Computed values

Within PBEsol, K2CaCl4 [I4/mmm, no. 139] (remark: without LO-TO splitting) is found to have a highest-frequency Γ mode without LO–TO splitting of 314 1/cm.

UCuSn [P63/mmc] (+3% biaxial strain in the (0001) plane) was studied in PBEsol+SOC, where its density of states within about 0.2 eV of the Fermi energy equals 1.518 states/eV per atom, its highest spin moment of any atom equals 2.244 Bohr magnetons and its largest magnitude of the atomic orbital moment μL equals 1.021 Bohr magnetons.

Within r²SCAN, Mg2Ag3PdAl4 [P1, no. 1] is found to have a density of states within about 0.2 eV of the Fermi energy of 0.259 states/eV per atom.

VSn [P213] (on the lattice of VGe) was studied in PET-OMat-S (machine-learned potential), where its Voigt–Reuss–Hill shear modulus equals 70.30 GPa, its Young's modulus (Voigt–Reuss–Hill average) equals 195.3 GPa, its elastic stiffness coefficient c11 equals 435.2 GPa, its elastic stiffness coefficient c12 equals 222.4 GPa, its elastic stiffness coefficient c44 equals 52.95 GPa and its isotropic Poisson ratio (VRH) equals 0.389.

WS2F2 [Cmcm, no. 63] was studied in rev-vdW-DF2 (remark: doubtful: two programs disagree under rev-vdW-DF2), where its volume equals 20.4 A^3/atom.

BaGe3O4 [P-62c, no. 190] was studied in HSE06, where its electron band mass equals 0.51 mₑ.

ZnCd3S4 [Pm] was studied in PBEsol+D3(BJ), where its electron band mass equals 0.12 mₑ.

Within PBEsol, Cr7Sn [I4/mmm] (remark: doubtful) is found to have a ρ of 8.051 g/cc, an average nearest-neighbor distance of 2.481 Å, a lattice constant a of 4.085 Å, a c lattice constant of 11.93 Å and an average of the 14 shortest interatomic distances from the Sn site of 2.743 Å.

C4O2S4 [P21/c, no. 14] was studied in SCAN (remark: doubtful: it includes the strain energy of another functional's geometry), where its formation energy equals -0.21 eV/atom.

Within HSE06, Ga3AlAs3Sb [R3m, no. 160] is found to have a theoretical direct gap Eg,dir of 0.683 eV.

Within r²SCAN, TaWMoN3 [R3] (-0.75% uniaxial strain along [0001]) is found to have a ⟨ε⊥⟩ of 0.202 %.

Within PBEsol, RbLiCoSe2 [I-4m2, no. 119] (in the unit cell of RbLiCdSe2) is found to have an average nearest-neighbor distance of 2.756 Å and an average of the 4 shortest interatomic distances from the Co site of 2.497 Å.